ZrSnSiGeO<sub>8</sub> (I-4m2) was studied in BLYP, where its hole eff. mass (directional harmonic avg.) equals 2.777 m_0, its shear modulus (VRH average) equals 70.24 GPa, its Hill-averaged Young's modulus equals 182.7 GPa, its elastic constant C<sub>11</sub> equals 273.1 GPa, its elastic constant C<sub>12</sub> equals 33.77 GPa and its elastic constant C<sub>13</sub> equals 109.6 GPa. A sheet of 4H-AgI (1 layer) was studied in rVV10, where its hole eff. mass (directional harmonic avg.) equals 0.555 m_0. Within r2SCAN, Sr2Pb4TeSe5 (C2/m) is found to have a hole eff. mass (directional harmonic avg.) of 0.289 m_0 and an alloy formation enthalpy from the P-3m1 parent compounds SrPb<sub>2</sub>Te<sub>3</sub> and SrPb<sub>2</sub>Se<sub>3</sub> of -1.867 meV atom⁻¹. Within EV93, AcScTeO6 (P312) (remark: doubtful) is found to have a hole eff. mass (directional harmonic avg.) of 1.606 m_0. Within r2SCAN, CrAlF6 (R-3) (remark: doubtful) is found to have a hole eff. mass (directional harmonic avg.) of 5.415 m_0. Mg<sub>2</sub>HgZnSe<sub>4</sub> (I-42m) was studied in WC, where its hole eff. mass (directional harmonic avg.) equals 0.343 m_0, its shear modulus (VRH average) equals 15.69 GPa, its Hill-averaged Young's modulus equals 42.94 GPa, its elastic constant C<sub>11</sub> equals 68.53 GPa, its elastic constant C<sub>12</sub> equals 49.62 GPa and its elastic constant C<sub>13</sub> equals 47.38 GPa. Within LAK, a sheet of CrS2 (R3m) (2 layers) is found to have a hole eff. mass (directional harmonic avg.) of 2.260 m_0. Within r2SCAN+D4+SOC, a sheet of InTe (R-3m) (3 layers) is found to have a hole eff. mass (directional harmonic avg.) of 6.295 m_0. Within PBEsol, Fr<sub>2</sub>Cs<sub>2</sub>CuBr<sub>3</sub> (Cmmm) is found to have a hole eff. mass (directional harmonic avg.) of 1.500 m_0, a shear modulus (VRH average) of 5.03 GPa, a Hill-averaged Young's modulus of 13.07 GPa, a maximum zone-centre vibrational frequency of the computational cell of 81.52 1/cm, an alloy formation enthalpy from the Cmmm parent compounds Fr<sub>4</sub>CuBr<sub>3</sub> and Cs<sub>4</sub>CuBr<sub>3</sub> of -0.741 meV atom⁻¹ and a Hill-averaged Poisson ratio of 0.299. Within rVV10, a sheet of Hf<sub>3</sub>S<sub>5</sub>Te (P31m) (2 layers) is found to have a hole eff. mass (directional harmonic avg.) of 0.266 m_0. Within HSEsol, Na<sub>2</sub>CdSiSe<sub>3</sub>S (Cm) is found to have a hole eff. mass (directional harmonic avg.) of 0.755 m_0 and an alloy formation enthalpy from the I-42m parent compounds Na<sub>2</sub>CdSiSe<sub>4</sub> and Na<sub>2</sub>CdSiS<sub>4</sub> of 1.620 meV atom⁻¹. Within PBEsol, Rb<sub>2</sub>GeClI<sub>2</sub>Br (Immm) is found to have a hole eff. mass (directional harmonic avg.) of 0.173 m_0, a shear modulus (VRH average) of 7.25 GPa, a Hill-averaged Young's modulus of 19.09 GPa, a maximum zone-centre vibrational frequency of the computational cell of 119.4 1/cm, a Hill-averaged Poisson ratio of 0.317 and a v<sub>L</sub> (polycrystal) of 2.607 km s⁻¹. Mo2STe3 (Pmn21) was studied in r2SCAN+rVV10, where its hole eff. mass (directional harmonic avg.) equals 1.570 m_0. Within optB88-vdW, CsSnFBr<sub>2</sub> (P2<sub>1</sub>/m) (remark: doubtful) is found to have a hole eff. mass (directional harmonic avg.) of 1.308 m_0. Within PBEsol, BaPbHfZrO<sub>6</sub> (Cm) is found to have a hole eff. mass (directional harmonic avg.) of 1.136 m_0 and a maximum zone-centre vibrational frequency of the computational cell of 803.5 1/cm. SiO<sub>2</sub> (Fd-3m) was studied in PBEsol (remark: doubtful), where its hole eff. mass (directional harmonic avg.) equals 1.543 m_0. ordered Li<sub>3</sub>As<sub>0.5</sub>Sb<sub>0.5</sub> (P-6m2) was studied in BLYP, where its hole eff. mass (directional harmonic avg.) equals 0.433 m_0. KAuSeS (I4/m) was studied in PBEsol, where its hole eff. mass (directional harmonic avg.) equals 1.854 m_0 and its alloy formation enthalpy from the P4/mbm parent compounds KAuSe<sub>2</sub> and KAuS<sub>2</sub> equals 3.612 meV atom⁻¹. MgCdZn<sub>2</sub>Te<sub>4</sub> (R3m) was studied in LDA, where its hole eff. mass (directional harmonic avg.) equals 0.222 m_0. IrSbP (P2<sub>1</sub>/c) was studied in WC (remark: doubtful), where its hole eff. mass (directional harmonic avg.) equals 0.295 m_0. Within r2SCAN, SrZrSbAsO8 (Cm) (remark: doubtful) is found to have a hole eff. mass (directional harmonic avg.) of 4.304 m_0. Within r2SCAN, Ca<sub>4</sub>O<sub>3</sub>F<sub>2</sub> (C2/m) (remark: doubtful) is found to have a hole eff. mass (directional harmonic avg.) of 1.702 m_0. ordered KI<sub>0.5</sub>Br<sub>1.5</sub> (C2/m) was studied in WC (remark: doubtful), where its hole eff. mass (directional harmonic avg.) equals 2.779 m_0. Within r2SCAN, Rh<sub>2</sub>BiPS<sub>2</sub> (P2<sub>1</sub>) is found to have a hole eff. mass (directional harmonic avg.) of 0.507 m_0, a median optical transition energy of 2.676 eV and an alloy formation enthalpy from the P213 parent compounds RhBiS and RhPS of 106.7 meV atom⁻¹.